DFT results

Within r2SCAN, an O atom (bonded to 4 Zn; 1.84 Å from the defect) at interstitial H (charge +1; as a hydroxyl; nearest metals Zn at 2.4 Å, Zn at 2.4 Å, Zn at 2.5 Å, Zn at 2.5 Å and Zn at 2.7 Å) in non-crystalline Ga-Zn oxide of metal composition Ga:Zn = 1:5 (remark: such values missed their lab check; a learned potential made the glass) is found to have a quadrupole coupling C_Q of ¹⁷O of 2.51 MHz and a field-gradient asymmetry η of 0.51. An O atom (bonded to 3 In; 3.98 Å from the defect) at interstitial H (charge +1; as a hydroxyl; nearest metals In at 2.6 Å, Ga at 2.7 Å, In at 2.7 Å, In at 3.3 Å and In at 3.4 Å) in In-Ga-Zn oxide (amorphous, 10:1:1 metal atomic ratio) was studied in HSE06 on r2SCAN geometries (remark: such values missed their lab check; a learned potential made the glass; includes a lasting rearrangement of the glass), where its quadrupole coupling C_Q of ¹⁷O equals 4.80 MHz. An O atom (bonded to 2 Ga and 1 Zn; 3.81 Å from the defect) at interstitial H (charge -1; as a hydroxyl; nearest metals Ga at 2.5 Å, Zn at 2.6 Å, Zn at 2.7 Å, Ga at 2.7 Å and Ga at 3.6 Å) in non-crystalline Ga-Zn oxide of metal composition Ga:Zn = 1:1 was studied in HSE06 on r2SCAN geometries (remark: such values missed their lab check; a learned potential made the glass; metals trap two of the electrons; includes a lasting rearrangement of the glass), where its quadrupole coupling C_Q of ¹⁷O equals -3.53 MHz. An O atom (bonded to 1 In and 2 Ga; 2.87 Å from the defect) at an O vacancy (charge 0; the missing O was bonded to 3 Ga; nearest metals Ga at 1.5 Å, Ga at 1.5 Å, Ga at 2.4 Å, Ga at 3.0 Å and Ga at 3.0 Å) in non-crystalline In-Ga oxide of metal composition In:Ga = 1:2 was studied in LAK on r2SCAN geometries (remark: such values missed their lab check; a learned potential made the glass), where its quadrupole coupling C_Q of ¹⁷O equals 4.80 MHz. An O atom (bonded to 3 Ga at 1.80 to 2.00 Å) in non-crystalline In-Ga oxide of metal composition In:Ga = 1:5 (defect-free quenched configuration #7) was studied in HSE06 on r2SCAN geometries (remark: such values missed their lab check; a learned potential made the glass), where its quadrupole coupling C_Q of ¹⁷O equals 5.55 MHz. An O atom (bonded to 1 In, 1 Ga and 1 Zn; to 2 In, 1 Ga and 1 Zn without the defect; 2.58 Å from the defect) at an O vacancy (charge +2; the missing O was bonded to 1 Ga and 3 Zn; nearest metals Zn at 2.1 Å, Zn at 2.3 Å, Ga at 2.9 Å, Zn at 2.9 Å and Zn at 3.4 Å) in amorphous In-Ga-Zn oxide (In:Ga:Zn = 1:1:2) was studied in r2SCAN (remark: such values missed their lab check; a learned potential made the glass), where its quadrupole coupling C_Q of ¹⁷O equals 3.65 MHz and its field-gradient asymmetry η equals 0.53. An O atom (bonded to 2 In and 1 Ga; 1.66 Å from the defect) at interstitial H (charge +1; as a hydroxyl; nearest metals In at 2.4 Å, Ga at 2.4 Å, Ga at 2.5 Å, In at 2.6 Å and In at 3.8 Å) in non-crystalline In-Ga oxide of metal composition In:Ga = 1:1 was studied in r2SCAN (remark: such values missed their lab check; a learned potential made the glass; the sign means little, as η is near 1), where its quadrupole coupling C_Q of ¹⁷O equals -4.00 MHz and its field-gradient asymmetry η equals 0.95. An O atom (bonded to 4 In at 2.13 to 2.29 Å) in In-Ga-Zn oxide (amorphous, 3:1:1 metal atomic ratio) (defect-free quenched configuration #6) was studied in HSE06 on r2SCAN geometries (remark: such values missed their lab check; a learned potential made the glass), where its quadrupole coupling C_Q of ¹⁷O equals -3.38 MHz. An O atom (bonded to 2 In and 1 Zn at 1.97 to 2.13 Å) in In-Ga-Zn oxide (amorphous, 2:1:3 metal atomic ratio) (defect-free quenched configuration #6) was studied in r2SCAN (remark: such values missed their lab check; a learned potential made the glass), where its quadrupole coupling C_Q of ¹⁷O equals 5.70 MHz and its field-gradient asymmetry η equals 0.28. Within LAK on r2SCAN geometries, an O atom (bonded to 3 In and 1 Zn; 2.78 Å from the defect) at an O vacancy (charge +2; the missing O was bonded to 2 In and 2 Zn; nearest metals Zn at 2.1 Å, In at 2.4 Å, Zn at 2.5 Å, In at 2.7 Å and In at 3.2 Å) in amorphous In-Zn oxide (In:Zn = 2:1) (remark: such values missed their lab check; a learned potential made the glass; the sign means little, as η is near 1) is found to have a quadrupole coupling C_Q of ¹⁷O of 2.02 MHz. An O atom (bonded to 3 Ga at 1.82 to 2.09 Å) (the higher in coupling of 2 such) in a-Ga2O3 (defect-free quenched configuration #6) was studied in HSE06 on r2SCAN geometries (remark: such values missed their lab check; a learned potential made the glass), where its quadrupole coupling C_Q of ¹⁷O equals 5.79 MHz. Within LAK on r2SCAN geometries, an O atom (bonded to 4 Zn; 3.96 Å from the defect) at an O vacancy (charge +2; the missing O was bonded to 1 Ga and 2 Zn; nearest metals Zn at 2.1 Å, Zn at 2.1 Å, Ga at 2.5 Å, Zn at 2.9 Å and Zn at 3.3 Å) in amorphous Ga-Zn oxide (Ga:Zn = 1:2) (remark: such values missed their lab check; a learned potential made the glass; includes a lasting rearrangement of the glass) is found to have a quadrupole coupling C_Q of ¹⁷O of -2.49 MHz.